Computed values

Q: What does r2SCAN ΔSCF give for Ti_Si in β-Si₃N₄ (P6₃/m) (charge 0, atom: N with 3 Si at 1.75 Å, 3.0 Å from the defect) (remark: such values missed their lab check)?
A: The N 1s XPS chemical shift vs. the equivalent site in the defect-free crystal is 0.16 eV, the ΔEB(N 1s) relative to the perfect-crystal N site average is 0.26 eV, the initial-state N 1s binding-energy shift with respect to the corresponding site in the pristine crystal is 0.25 eV and the screening contribution to the N 1s binding-energy shift with respect to the corresponding site in the pristine crystal is -0.09 eV.

Q: What does PBEsol ΔSCF on r2SCAN geometries give for Va_Ga-Si_Ga in GaN (gallium nitride) (charge -2, atom: N with 1 Si at 1.69 Å and 2 Ga at 1.89 to 1.90 Å, 1.7 Å from the defect) (remark: such values missed their lab check)?
A: The N 1s core-level shift (CLS) referenced to the ideal bulk crystal is -1.49 eV.

Q: What does PBEsol ΔSCF on r2SCAN+rVV10 geometries give for an N atom (bonded to 2 C and Hf; one of 2 alike) of intact adsorbed Hf(NEtMe)4 on dried amorphous SiO₂ surface with strained, exposed Si and a free OH density of 1.4 nm⁻² (areal coverage of 0.69 per square nanometer) (remark: not checked against measurements; one small patch, and a learned potential made the glass; the surface is metastable, as it has a lower form; at best metastable, as a reacted form is lower)?
A: The N 1s core-level shift relative to N bonded to 2 C and one Hf in gas-phase Hf(NEtMe)4 is 0.26 eV.

Q: What does r2SCAN ΔSCF on r2SCAN+rVV10 geometries give for an N atom (bonded to 2 H and C, and to Si of the surface) of intact adsorbed aniline on pristine CoSi₂(111) terminated by a complete Si–Co–Si triple layer (areal coverage of 0.91 per square nanometer) (remark: not checked against measurements)?
A: The core-level N 1s binding-energy shift (relative to N bonded to 2 H and C in gaseous aniline, after adding the adsorbate-free surface's work function) is 0.98 eV, the initial-state part of the N 1s shift (relative to N bonded to 2 H and C in gaseous aniline, after adding the adsorbate-free surface's work function) is 3.55 eV and the final-state (screening) part of the N 1s shift (relative to N bonded to 2 H and C in gaseous aniline, after adding the adsorbate-free surface's work function) is -2.57 eV.